compound & space group & system & theory & remark & result \\
\hline
Ta(110) (clean surface) & - & Si atom (bonded to 3 C and Cl) of intact adsorbed SiMe3Cl, coverage = 0.81/nm2 & RPBE ΔSCF on r2SCAN+rVV10 geometries & its lab check passed, but had no case like this; at best metastable, as a reacted form is lower; a charge-transfer final state, so the main line may lie higher & binding energy of the Si 2p3/2 photoemission line (zero at the Fermi level, calibrated using one measured line) 101.14 eV \\
reaction Al(EtCp)Cl* → Al(EtCp)* + Cl* on Al/Ru-terminated RuAl(110) & - & - & rev-vdW-DF2 & this method puts whole depositions too far uphill; an adsorbate's ring lies on the surface, and has nearly left its metal & reaction energy E_rxn, non-interacting separate adsorbates 0.35 eV \\
a-In–Ga–Zn–O with cation ratio In:Ga:Zn = 1:1:4 & - & Zn atom (neighbours O at 1.94, 2.03 and 2.04 Å; H at 1.69 Å; nearest metal Zn at 2.67 Å; 1.69 Å from the defect) at an O vacancy holding one H (charge +1; as H on metal; the missing O was bonded to 1 In and 3 Zn; nearest metals Zn at 1.8 Å, Zn at 1.8 Å, Zn at 2.0 Å, In at 2.4 Å and Ga at 3.6 Å) & LAK ΔSCF on r2SCAN geometries & not checked against measurements; a learned potential made the glass; without the cell's charged background, about 0.2 eV higher per unit of positive charge & Zn 2p BE shift vs. mean Zn BE of the defect-free film 0.95 eV \\
an O vacancy with added N near the interface of amorphous SiO2 on amorphous InGaZnO4 & - & 2.2 Å into the amorphous InGaZnO4 from interface 2 & HSE06 & one site in one model; the passivant doesn't stay bonded at the defect & total spin magnetization in charge state +5 0.00 Bohr magnetons; closest-neighbor bond length of the N atom, to O, charge state +5 1.224 angstrom; q_IAO(N), charge state +5 0.35 e \\
antiferrodistortive SrTiO₃ & - & cobalt substituting for titanium (CoTi), total magnetic moment 4 μB for q = -1 and 3 μB for q = -2 & HSE06 & depends on the cell's size; may include a distortion of the host itself & (−1/−2) thermodynamic transition level above the valence band edge 1.75 eV; (−1/−2) thermodynamic transition level below the conduction band edge 1.60 eV \\
clean ZrN(100) surface & - & ordered monolayer of the phosphonic acid C6H7O3P (R-PO(OH)2 → RPO3H* + ½ H2, R = phenyl), molecular coverage 3.82 nm⁻², 2 per periodic cell & rev-vdW-DF2 & this kind of calculation missed its lab check; such changes were mostly too negative & ΔΦ -0.02 eV \\
Ga2 O3 & C2/m, monoclinic & β-gallia structure, lattice parameters b < c < a, monoclinic angle 104°, uniaxially strained normal to the (010) plane, laterally clamped & r²SCAN & not checked against measurements; in r2SCAN an instability sets in before the peak & theoretical strength in uniaxial strain, taken at the first true-stress peak 34.3 GPa; ε_eng at peak tensile stress 21 %; theoretical strength as a fraction of the constrained modulus 0.097 \\
Zn₂SiO₄ glass & - & reaction Si-O + H2 → Si-H + H-O of one molecule with one Si-O bond, in the product, attacked Si[4O] on a representative 1.61 Å bond, leaving O[1Si, 2Zn] at 118° and 148° to the bond & r2SCAN+rVV10 & a learned potential made the glass; reducing the cations instead may be far more favourable; the attacked bond doesn't fully break & d(Si–O) between the attacked and leaving atoms 1.88 angstrom; distance between the attacked Si and the attacking H of the molecule 1.50 angstrom; d(H_attacking–H_transferred) 3.08 angstrom; d(O_leaving–H_transferred) 0.98 angstrom \\
O diffusion along the Σ7 (321)[-111] symmetric tilt grain boundary in bcc Mo & - & - & RPBE & the same calculation in r2SCAN missed its lab check & energy difference between substitutional O and the most stable state of O there 1.14 eV; energy of the O interstitial relative to the lowest-energy O configuration there 0.00 eV \\
amorphous indium zinc oxide with an atomic In:Zn ratio of 1:5 & - & Zn atom (neighbours O at 1.83, 1.86 and 1.95 Å; nearest metal Zn at 2.95 Å; 2.75 Å from the defect) at interstitial H (charge +1; as a hydroxyl; nearest metals Zn at 2.2 Å, Zn at 2.3 Å, Zn at 2.5 Å, Zn at 2.8 Å and Zn at 2.9 Å) & HSE06 ΔSCF on r2SCAN geometries & not checked against measurements; a learned potential made the glass; without the cell's charged background, about 0.2 eV higher per unit of positive charge & Zn 2p BE shift vs. mean Zn BE of the defect-free film 0.92 eV \\
Si(CH₃)₃(OC(CH₃)(CHC(CH₃)(O))) adsorbate on the (111) surface of platinum & - & - & rev-vdW-DF2 & - & ΔZPE_ads -0.01 eV; net atoms-in-molecules (AIM) charge of the adsorbate 0.06 e; work function change upon adsorption at one adsorbate per 1.69 nm² -1.16 eV; top harmonic vibrational frequency of the adsorbed species 3058 cm^-1 \\
amorphous In-Ga oxide (In:Ga = 2:1) & - & In atom (neighbours O at 2.03, 2.04, 2.08, 2.25 and 2.27 Å; nearest metal In at 3.14 Å; 2.27 Å from the defect) at an O vacancy (charge +2; the missing O was bonded to 4 In; nearest metals In at 2.3 Å, In at 2.3 Å, In at 2.5 Å, In at 2.7 Å and Ga at 3.8 Å) & r2SCAN ΔSCF & not checked against measurements; a learned potential made the glass; without the cell's charged background, about 0.2 eV higher per unit of positive charge & In 3d BE shift vs. mean In BE of the defect-free film 0.23 eV \\
ceria (CeO₂) & Fm3̄m, cubic & lithium substituting for cerium (LiCe) & HSE06 & a further charge may be stable & max. stable charge state q 3 e; lowest value of q among the stable charge states -3 e \\
GaAlSb2 & P-4m2 & Ta on Ga's site, an ordered alloy & HSE06 & - & 0–0 transition energy for electron capture starting from charge state +1 0.89 eV; d_FC (electron capture, initial charge state +1) 0.08 eV; emission peak energy for radiative electron capture in charge state +1 0.81 eV; photoluminescence linewidth at 300 K for recombination of a conduction-band electron with the defect in charge state +1 0.15 eV \\
Hf1 O4 Zr1 & Pc, monoclinic & hydrogen in an interstitial position neighboring tantalum substituting for hafnium (Hᵢ–Ta(Hf)), ordered alloy, ground-state structure in each charge state & DD-r2SCAN & not checked against measurements & (−1/−2) thermodynamic transition level above the valence band edge 5.43 eV; pressure coefficient of the (-1/-2) charge transition level with respect to the valence band edge 16 meV/GPa; pressure coefficient of the (-1/-2) transition level relative to the conduction band, as depth below the CBM -3 meV/GPa \\
zinc-blende SiGe & - & cobalt substituting for silicon (CoSi), an ordered alloy, charge -1, spin 1, about Cs symmetry, nucleus: Si with 4 Ge at 2.39 to 2.41 Å, 3.93 Å from the atom with the most spin, mean of 4 alike & r2SCAN on HSE06 geometries & - & spin-up minus spin-down electron count in the atom's Voronoi cell 0.022 electrons \\
Hf at the Mo(110)/TiN(111) coincidence interface with N-terminated TiN & - & site of lowest segregation energy, one solute atom per 0.98 nm², near-coincidence match of 14:13 surface cells, in-plane rotation 0.8°, misfit accommodated by straining TiN 0.2% and -2.7% & r²SCAN & an idealized interface, with no sites tried inside the TiN & shortest Hf-N distance from the solute 2.13 angstrom; shortest Hf-Mo distance from the solute 2.73 angstrom; Bader charge of the hafnium solute 1.72 e; V_Vor(Hf solute) 14.1 Å³ \\
alpha-Bi₂Se₃ & - & oxygen in an interstitial position (Oᵢ) & HSE06 & - & d_NN(O–Se) at q = 0 2.09 angstrom; d_NN(O–Bi) at q = -2 2.21 angstrom \\
interstitial H in amorphous Al-Sn-Zn oxide (Al:Sn:Zn = 1:2:4) & - & Fermi level at the conduction band minimum, against ½H2 & HSE06 (relaxed in HSE06) & a learned potential made the glass; not checked against measurements & root-mean-square deviation of the formation energy from its site average, charge +1 0.32 eV; standard deviation σ of the site-resolved formation energies at charge -1 (hydridic H only at charge -1) 0.40 eV \\
W_Te defect in a free-standing 2H-MoTe₂ monolayer & - & - & r2SCAN+rVV10 & such values missed their lab check & (0/−1) thermodynamic transition level above the valence band edge 0.89 eV; (0/−1) thermodynamic transition level below the conduction band edge 0.28 eV; vacuum-aligned ε(0/-1) -4.19 eV; (−1/−2) thermodynamic transition level above the valence band edge 1.66 eV; (−1/−2) thermodynamic transition level below the conduction band edge -0.49 eV; vacuum-aligned ε(-1/-2) -3.42 eV \\
monoclinic ZrO₂ & P2₁/c, monoclinic & selenium substituting for oxygen (SeO), charge -1, spin 1/2, on the O site with 3 Zr at a mean 2.09 Å, about C1 symmetry, nucleus: Zr with 7 O at 2.04 to 2.34 Å and 1 Se at 3.42 Å, 4.03 Å from the atom with the most spin & DD-PBE0 on HSE06 geometries & not checked against measurements; the sign means little, as η is near 1 & ⁹¹Zr nuclear quadrupole coupling constant (NQCC) 28.4 MHz \\
layered hexagonal (held flat) AlN with Mg on 25% of the cation sites and Zr on 25% of the cation sites, with the dopants filling whole columns along c & - & Al₂₄Mg₁₂Zr₁₂N₄₈ supercell, zero stress & r2SCAN+rVV10 & the same calculation in HSE06 missed its lab check & calculated band gap (counting any defect levels) 1.97 eV \\
an extra Ru atom in amorphous GeO2 & - & charge +1, Fermi level at mid-gap, mean over cells' lowest sites & r2SCAN+rVV10 on r2SCAN geometries & not checked against measurements; a learned potential made the glass & insertion energy relative to bulk Ru 2.11 eV; solution energy relative to an isolated Ru atom -4.56 eV \\
amorphous Al₂O₃/amorphous InGaZn₄O₇ heterostructure & - & Zn atom (bonded to 3 O at 1.97 to 2.08 Å and 1 Zn at 2.51 Å; 1.7 Å from the defect's centre; 2.2 Å into the amorphous InGaZn4O7 from the interface) at an O vacancy (charge 0; 1.4 Å into the amorphous InGaZn4O7 from the interface) in a stack & HSE06 ΔSCF & atoms' shifts narrowly missed their lab check; one small model of the interface & ΔBE (Zn 2p, same atom, with defect minus without) -0.07 eV \\